Calculated properties

| Compound | System | Functional | Remark | Result |
|---|---|---|---|---|
| In2O3 (amorphous) | In atom (bonded to 5 O; 2.66 Å from the defect) at interstitial H (charge +1; as a hydroxyl; nearest metals In at 2.5 Å, In at 2.6 Å, In at 2.7 Å, In at 2.8 Å and In at 2.9 Å) | LAK on r2SCAN geometries | such values missed their lab check, which had only other elements; a learned potential made the glass; the sign means little, as η is near 1 | quadrupole coupling C_Q of ¹¹⁵In -182 MHz |
| amorphous phase of InGaZnO4 (3 K/ps quench) | In atom (bonded to 6 O and 1 H; to 6 O without the defect; 2.11 Å from the defect) at an O vacancy with one H 2.2 Å away (charge -1; as H on metal; the missing O was bonded to 2 Ga and 1 Zn; the metals nearest to the vacant site are Ga at 1.6 Å, Ga at 1.6 Å, Zn at 2.1 Å, Ga at 3.2 Å and Zn at 3.4 Å) | LAK on r2SCAN geometries | such values missed their lab check, which had only other elements; a learned potential made the glass; metals trap two of the electrons, and in HSE06 such forms are almost never as stable as charge +1 | quadrupole coupling C_Q of ¹¹⁵In 117 MHz |
| amorphous In-Ga oxide (In:Ga = 1:1) | In atom (with a share of the trapped electrons; neighbours O at 2.11, 2.16, 2.19 and 2.44 Å; nearest metal Ga at 2.57 Å; 1.87 Å from the defect) at an O vacancy with one H 2.4 Å away (charge -1; as H on metal; the missing O was bonded to 1 In and 2 Ga; the metals nearest to the vacant site are Ga at 1.3 Å, In at 1.9 Å, Ga at 2.2 Å, Ga at 3.6 Å and In at 3.6 Å) | DFT (r2SCAN) | such values missed their lab check, which had only other elements; a learned potential made the glass; metals trap two of the electrons, and in HSE06 such forms are almost never as stable as charge +1 | quadrupole coupling C_Q of ¹¹⁵In -364 MHz; field-gradient asymmetry η 0.72 |
| amorphous In-Ga-Zn oxide (In:Ga:Zn = 3:2:1) | In atom (with a share of the trapped electrons; neighbours O at 2.11, 2.13, 2.14, 2.16 and 2.46 Å; nearest metal In at 2.96 Å; 2.21 Å from the defect) at an O vacancy with one H 2.0 Å away (charge -1; as H on metal; the missing O was bonded to 3 In and 1 Ga; the metals nearest to the vacant site are Ga at 1.8 Å, In at 1.8 Å, In at 2.2 Å, In at 2.4 Å and Ga at 3.8 Å) | DFT (r2SCAN) | such values missed their lab check, which had only other elements; a learned potential made the glass; it may ionize in a larger cell; metals trap two of the electrons, and in HSE06 such forms are almost never as stable as charge +1 | quadrupole coupling C_Q of ¹¹⁵In 147 MHz; field-gradient asymmetry η 0.77 |
| non-crystalline In-Zn oxide of metal composition In:Zn = 2:1 | In atom (bonded to 5 O at 2.06 to 2.21 Å), defect-free quenched configuration #3 | LAK on r2SCAN geometries | such values missed their lab check, which had only other elements; a learned potential made the glass; the sign means little, as η is near 1 | quadrupole coupling C_Q of ¹¹⁵In 102 MHz |
| non-crystalline In-Ga oxide of metal composition In:Ga = 2:1 | In atom (bonded to 5 O at 2.07 to 2.24 Å), defect-free quenched configuration #4 | LAK on r2SCAN geometries | such values missed their lab check, which had only other elements; a learned potential made the glass | quadrupole coupling C_Q of ¹¹⁵In 275 MHz |
| non-crystalline In-Zn oxide of metal composition In:Zn = 5:1 | In atom (bonded to 5 O at 2.09 to 2.22 Å) (the higher in coupling of 2 such), defect-free quenched configuration #6 | LAK on r2SCAN geometries | such values missed their lab check, which had only other elements; a learned potential made the glass | quadrupole coupling C_Q of ¹¹⁵In 238 MHz |
| amorphous InGaZnO_x (In/Ga/Zn molar ratio 10/1/1) | In atom (bonded to 6 O; 3.91 Å from the defect) at an O vacancy with one H 3.1 Å away (charge -1; as H on metal; the missing O was bonded to 4 In; the metals nearest to the vacant site are In at 1.7 Å, In at 1.9 Å, In at 2.2 Å, In at 3.1 Å and In at 3.7 Å) | HSE06 on r2SCAN geometries | such values missed their lab check, which had only other elements; a learned potential made the glass; it may ionize in a larger cell; metals trap two of the electrons, and in HSE06 such forms are almost never as stable as charge +1 | quadrupole coupling C_Q of ¹¹⁵In 182 MHz |